Calculated properties

- wurtzite copper(I) chloride (10-10) surface in P63mc, hexagonal, thickness t = 16.6 Å: PBE calculated bandgap energy 0.91 eV; vs expt.: bulk CuCl (F-43m): band gap = 3.4 eV (0 K)
- SeTe7W4 in Pm, monoclinic, Fe dopant on a W site (site 1 of 4), 1 of 8 replaced: PET-OMat-S (machine-learned potential) (remark: doubtful: it includes the strain energy of another functional's geometry) substitutional energy 1.02 eV
- m-zirconia (010) surface, thickness t = 5.2 Å: rigid-ion Morse (force field) surface energy 3.77 J/m²; vs expt.: ZrO2 (monoclinic, P21/c): mean surface energy = 3.4 J/m² (surface enthalpy, anhydrous surface, averaged over facets, calorimetry on nanoparticles)
- Ta2W2CN3 in Imm2: r2SCAN D(E) averaged from about 0.2 eV below to about 0.2 eV above EF 0.247 states/eV per atom
- In2Al3Sb5 in Cm, neutral Al-on-Sb antisite (site 5 of 5), 30-atom cell: PBEsol calculated electronic gap between occupied and empty levels 0.000 eV
- Ge3Si in Imm2, orthorhombic: PET-OMat-S (machine-learned potential) mean atomic volume 22.9 Å³/atom
- alpha-cristobalite germanium dioxide (001) surface, thickness t = 7.2 Å: PBEsol surface energy 1.55 J/m²
- O3S2Sc4Se in C2, monoclinic: HSE06 calculated bandgap energy 2.10 eV